Calculated properties

Compound & Case & Functional & Remark & Standard Gibbs energy change at 25 °C [kJ mol⁻¹] \\
\hline
aqueous conversion of [Pd(C2H6NO)(H2O)2]⁺ (square planar, singlet, ligand bound by 1 alcohol O and 1 amine N) to [Pd(C2H7NO)(OH)(H2O)2]⁺ (square planar, singlet, ligand bound by 1 amine N, protonated at alcohol O) & balanced by liquid water; ligand, in any protonation state: ethanolamine & r2SCAN-D4/SMD//B3LYP-D4 with no outer waters & not checked against measurements & 13.5 \\
aqueous conversion of [Ca(C3H3O4)(H2O)6]⁺ (dodecahedral, singlet, ligand bound by 2 carboxyl O, protonated at carboxyl O) to [Ca(C3H3O4)(H2O)5]⁺ (pentagonal bipyramidal, singlet, ligand bound by 2 carboxyl O, protonated at carboxyl O) & balanced by liquid water; ligand, in any protonation state: malonate & r2SCAN-D4/SMD//B3LYP-D4 with no outer waters & not checked against measurements & 13.4 \\
the aqueous conversion of [Bi(SO4)(OH)(H2O)6] (square antiprismatic, singlet, ligand bound by 1 sulfuryl O) to [Bi(SO4)(OH)(H2O)5] (pentagonal bipyramidal, singlet, ligand bound by 1 sulfuryl O) & balanced by liquid water; ligand, in any protonation state: sulfate & ωB97M-V/SMD//B3LYP-D4 with 12 explicit outer waters and a learned potential's vibrations & not checked against measurements; unsure by about 10 kJ/mol & 4.0 \\
aqueous conversion of [Ce(C5H7O2)(H2O)6]³⁺ (square antiprismatic, singlet, ligand bound by 2 carbonyl O) to [Ce(C5H7O2)(H2O)8]³⁺ (bicapped square antiprismatic, singlet, ligand bound by 2 carbonyl O) & balanced by liquid water; ligand, in any protonation state: acetylacetonate & ωB97M-V/SMD//B3LYP-D4 with no outer waters & not checked against measurements & 31.9 \\
the aqueous conversion of [CaBr(H2O)6]⁺ (capped octahedral, singlet) to [CaBr(H2O)5]⁺ (octahedral, singlet) & balanced by liquid water & ωB97M-V/SMD//B3LYP-D4 with no outer waters & not checked against measurements & -0.3 \\
aqueous conversion of [ZnBr2(H2O)2] (tetrahedral, singlet) to [ZnBr2(H2O)4] (octahedral, singlet) & mass-balanced with liquid-phase water & ωB97M-V/SMD//B3LYP-D4 with no outer waters & not checked against measurements & 28.0 \\
aqueous conversion of [Ti(H2PO4)(OH)(H2O)4]⁺ (octahedral, doublet, ligand bound by 1 phosphoryl O, protonated at phosphoryl O ×2) to [Ti(H2PO4)(OH)(H2O)3]⁺ (square pyramidal, doublet, ligand bound by 1 phosphoryl O, protonated at phosphoryl O ×2) & balanced by liquid water; ligand, in any protonation state: phosphate & LC-ωPBE-D3(BJ)/SMD//B3LYP-D4 with no outer waters & not checked against measurements & 13.0 \\
aqueous conversion of [Zr(C2H3O2)(OH)2(H2O)5]⁺ (dodecahedral, singlet, ligand bound by 1 carboxyl O) to [Zr(C2H3O2)(OH)2(H2O)3]⁺ (octahedral, singlet, ligand bound by 1 carboxyl O) & balanced by liquid water; ligand, in any protonation state: acetate & PBE0-D3(BJ)/SMD//B3LYP-D4 with no outer waters & not checked against measurements & -33.0 \\